Compound	Case	Theory	Remark	Total energy difference with respect to the wurtzite phase [meV per formula unit]
cubic zinc-blende GaN with 33.3% of the cations substituted by Gd	zero external stress, random alloy modelled by one Ga₃₂Gd₁₆N₄₈ SQS	r2SCAN	not checked against measurements	63.5
vacancy-compensated Zn-doped zinc-blende Al₀.₇₅Sc₀.₂₅N (12.5% of cation sites substituted, 4.17% of N sites vacant)	zero external stress, random alloy modelled by one Al₃₀Sc₁₂Zn₆N₄₆ SQS	PBEsol	not checked against measurements	64.1
rock salt Al0.83Sc0.17N with Y on 4.17% of the cation sites	stress-free, one quasi-random Al38Sc8Y2N48 cell	HSE06 on r2SCAN+rVV10 geometries	the same calculation in r2SCAN+rVV10 missed its lab check	242.9
cubic zinc-blende GaN with 2.08% of the cations substituted by B	zero external stress, random alloy modelled by one Ga₄₇BN₄₈ SQS	HSE06 on r2SCAN+rVV10 geometries	not checked against measurements	17.2
rock salt-type GaN:Mg,Hf (8.33% Mg, 8.33% Hf, relative to all cations)	zero external stress, random alloy modelled by one Ga₄₀Mg₄Hf₄N₄₈ SQS	HSE06 on r2SCAN+rVV10 geometries	the same calculation in r2SCAN+rVV10 missed its lab check	681.6
rock salt-type GaN:Zn,Ti (8.33% Zn, 8.33% Ti, relative to all cations)	zero external stress, random alloy modelled by one Ga₄₀Zn₄Ti₄N₄₈ SQS	r2SCAN	the same calculation in r2SCAN+rVV10 missed its lab check	771.1
ZB GaN containing 4.17% calcium and 2.08% tantalum (cation basis)	zero external stress, random alloy modelled by one Ga₄₅Ca₂TaN₄₈ SQS	r2SCAN	not checked against measurements	31.1
hexagonal Al₀.₇₅Sc₀.₂₅N (layered, basal planes fixed flat) with 6.25% Be cation-site occupancy and a compensating N-site vacancy fraction of 2.08%	zero external stress, random alloy modelled by one Al₃₃Sc₁₂Be₃N₄₇ SQS	r2SCAN+rVV10	not checked against measurements	119.4